Calculations on Sn2InRh4Co2Ti2Li (I4/mmm, no. 139) with PBEsol yield a volume of 14.5 Å³/atom.

With r2SCAN+rVV10, we obtain for Ga2LaP3 (Amm2, no. 38) a density of 4.53 g/cm³, an energy above competing phases of 63 meV/atom, a cohesive energy of 4.38 eV/atom and a states at Fermi level of 0.06 per eV per atom.

With r2SCAN, we obtain for Ag5Nb3 (P-1, no. 2) a volume of 17.6 Å³/atom.

With r2SCAN, we obtain for Ir5Ta3Sc2 (P21/m, no. 11) a volume of 16.3 Å³/atom.

With r2SCAN, we obtain for Si4CN4 (P21, no. 4) (no spin) a volume of 10.6 Å³/atom.

Calculations on Y2MgS4 (I-4m2) with r2SCAN+rVV10 yield a volume of 22.2 Å³/atom.

With r2SCAN, we obtain for TaTiTbN4 (Cmc21, no. 36) a volume of 11.4 Å³/atom.

Calculations on AlCr2TaC2 (P63/mmc, no. 194) with r2SCAN yield a bulk modulus of 182 GPa.